Computed values

polar orthorhombic (Pca21) ZrO2 with Er on 6.25% of the cation sites and compensating vacancies on 1.56% of the O sites, clamped to the polar phase's (001) plane at -2% biaxial strain, in its own lowest orientation, one quasi-random Zr30Er2O63 cell | HSE06 on r2SCAN+rVV10 geometries (remark: not checked against measurements) | energy relative to the polar orthorhombic Pca2_1 film: -22.2 meV per formula unit
tetragonal P42/nmc ZrO₂ with Ba substituting 6.25% of the cation sites and charge-compensating vacancies on 3.12% of the O sites, clamped to the polar phase's (111) plane at -2% biaxial strain, in its own lowest orientation, one quasi-random Zr30Ba2O62 cell | GGA-PBEsol (remark: the same calculation in r2SCAN+rVV10 missed its lab check; the tetragonal cell is distorted, and is tetragonal only on average) | energy relative to the polar orthorhombic Pca2_1 film: -24.0 meV per formula unit